{"formula": "orthorhombic SrNi3O4", "sg": "Cmmm", "case": "on the lattice of SrCu3O4", "xc": "r2SCAN-L", "total magnetic moment per atom [μB per atom]": 0.25}
{"formula": "hexagonal Ni3Co", "sg": "P63/mmc", "case": "+2.4% biaxial strain in the (0001) plane, other dimensions held", "xc": "HISS", "remark": "doubtful: the run may have ended in a false, metastable or unconverged electronic or spin state", "total magnetic moment per atom [μB per atom]": 1.22, "measured": "unstrained Co0.25Ni0.75 (alloy, fcc, Fm-3m): saturation moment per atom = 0.876 μB (298 K)"}
{"formula": "trigonal VPt3Se6Te2", "sg": "P3m1", "xc": "DFT (LDA)", "total magnetic moment per atom [μB per atom]": 0.13}
{"formula": "tetragonal TaW4Co4", "sg": "I4/mmm", "case": "on the lattice of TaW4Mo4", "xc": "DFT (PBEsol)", "total magnetic moment per atom [μB per atom]": 0.65}